Simulation summary

CoNiAl₂(001) (P2₁, No. 4) (9.1 Å thick film) was studied in EAM (force field), where its surface energy per unit area equals 2.63 J m-2.